Calculated properties

Formula, Method, Si 2p chemical shift for the left atom [eV], Si 2p XPS shift of the right-hand atom [eV]
H2N–Si–CH2–Si–H surface dimer, "VASP (PBE, half hole)", 0.92, 0.58
"−1% strained, dimerized Si surface with each dangling bond capped by Cl", "VASP (PBE, half hole)", 0.81, 0.81
H3C–Si–O–Si–OH dimer under −2% strain, r2SCAN ΔSCF with a full core hole, 1.17, 1.52
HCC–Si(O)(O)–CH2–Si–H dimers, "VASP (PBE, half hole)", 3.27, 0.66